Simulation summary

Task: estimate the PBEsol on HSE06 geometries result for Mo on Si's site in 4H-SiC (space group P63mc) (4H polytype, charge -1, spin 3/2, on the quasi-cubic site of Si, about Cs symmetry, nucleus: Mo with 4 C at 2.05 to 2.09 Å, part of the defect and with the most spin) (remark: transition-metal guests' couplings missed their lab check; the orbital term is left out, and may be large).
Answer: ⁹⁵Mo Fermi contact coupling 26.9 MHz and anisotropic ⁹⁵Mo hyperfine constant b (A∥ = a + 2b) -5.43 MHz

Task: estimate the HSE result for Mo at an interstitial site in α-aluminium oxide (space group R-3c) (charge +2, spin 1, about S6 symmetry, nucleus: Mo with 6 O at 2.07 Å and 2 Al at 2.30 Å, part of the defect and with the most spin) (remark: transition-metal guests' couplings missed their lab check; the orbital term is left out, and may be large).
Answer: ⁹⁵Mo Fermi contact coupling 103 MHz and anisotropic ⁹⁵Mo hyperfine constant b (A∥ = a + 2b) 11.4 MHz